Computed values

When the reaction GeCl3* + H* → GeCl2* + HCl(g) (elimination from an adsorbed fragment; the group's Cl leaves with the other site's H, and its Ge atom bonds to that site) at two bonded surface atoms (Ge-GeCl3 and Ge-H) on otherwise H-terminated Si(110) (1.25 nm² cell) is calculated with r2SCAN+rVV10 (remark: not checked against measurements), the reaction energy ΔE with the products at infinite separation is 2.06 eV, the reaction energy with the products still adsorbed is 1.81 eV and the energy change on desorption of the product molecule (adsorbed → gas) is 0.25 eV.
When PF2O(ads) → PFO(ads) + F(ads) on the Pt(111) surface is calculated with RPBE//rev-vdW-DF2 (remark: not checked against measurements), the reaction energy with each species adsorbed separately is 1.10 eV.
We ran r2SCAN+rVV10//rev-vdW-DF2 on Ti(CH3)Cl3* dissociation into TiCl3* and CH3* on the Si/Ti-terminated Ti5Si3(0001) surface (remark: this method puts whole depositions too far uphill; run without spin, with rev-vdW-DF2's change with spin added; the program warned about an electronic state) and found that its reaction energy with each species adsorbed separately is -2.03 eV.
We ran rev-vdW-DF2//r2SCAN+rVV10 on the etch step F(g) → F (on the site's own Si), with the surface's Si-Si parted (the first reaction of F• near the Si-Si dimer bond of (*Si)2(*SiF)SiF; biaxially strained by -2%) on F/Si(100)-(2×1) with F-Si-Si-F dimers (1.14 nm² cell) (remark: not checked against measurements) and found that its energy change on forming the product from the separated reactants is -3.86 eV.
When the reaction CH3O* → HCHO* + H* on Ir(100) is calculated with optB88-vdW//rev-vdW-DF2 (remark: not checked against measurements), the reaction energy with each species adsorbed separately is -0.21 eV.
We ran rev-vdW-DF2 on r2SCAN+rVV10 geometries on the reaction Si-Si + NH3 → Si-NH2 + H-Si of one molecule with one Si-Si bond in amorphous SiOₓ with x = 1.75 (modelled as Si40O70) (at one 2.3 Å bond picked for a low product, with the attacked Si bonded to 3 O and 1 Si, and the leaving Si to 3 O and 1 Si at angles of 110°, 110° and 111° to the bond) (remark: the same calculation in r2SCAN+rVV10 missed its lab check on reaction energies; the glass is a bond-switching model) and found that its ΔE_rxn (vs. free molecule + empty glass, negative = favourable) is -0.69 eV.
When the reaction Hf(N(CH3)2)3(NH2)(Cp)* → Hf(N(CH3)2)3Cp(NH)* + H* on Hf/N-terminated HfN(100) is calculated with rev-vdW-DF2 (remark: this method puts whole depositions too far uphill), the reaction energy with each species adsorbed separately is -0.77 eV.
When the reaction O-H* + O-Ta(NMe2)4* → (O)2Ta(NMe2)3* + HNMe2 (later ligand exchange; following O-H* + Ta(NMe2)5 → O-Ta(NMe2)4* + HNMe2; the grafted Ta is bonded to one O of the surface) on hydroxylated α-Al2O3(0001), with 15.3 bridging OH per nm² (1.37 nm² cell) is calculated with RPBE//r2SCAN+rVV10 (remark: not checked against measurements), the reaction energy ΔE with the products at infinite separation is -1.32 eV, the reaction energy at the most stable site found, to the separated products is -1.37 eV, the reaction energy with the products still adsorbed is -0.78 eV and the energy change on desorption of the product molecule (adsorbed → gas) is -0.54 eV.
We ran optB88-vdW//rev-vdW-DF2 on bromine-assisted activation H2* + Br* → HBr* + H* on Mo(321) precovered with 7.2 Br per nm² (1.11 nm² cell) (remark: not checked against measurements) and found that its reaction energy with each species adsorbed separately is 0.82 eV.
We ran RPBE//rev-vdW-DF2 on the reaction Al(CH3)3F* → Al(CH3)2F* + CH3* on Al-terminated D023-ZrAl3(110) (remark: this method puts whole depositions too far uphill) and found that its reaction energy with each species adsorbed separately is -0.47 eV.
We ran r2SCAN+rVV10//rev-vdW-DF2 on the surface step Si3H8* + I* → SiH3SiH2SiH2* + HI* on the Mo/Si-terminated (110) surface of tetragonal MoSi2 (remark: not checked against measurements; an adsorbate has partly split; a bond is so stretched that an adsorbate may be little more than its pieces) and found that its reaction energy with each species adsorbed separately is 1.05 eV.
We ran r2SCAN+rVV10//rev-vdW-DF2 on the reaction Ru(C6H6)* → Ru* + C6H6* on Al-terminated RuAl(100) precovered with 9.3 Al per nm² (1.07 nm² cell) (remark: this method puts whole depositions too far uphill) and found that its reaction energy with each species adsorbed separately is 1.38 eV.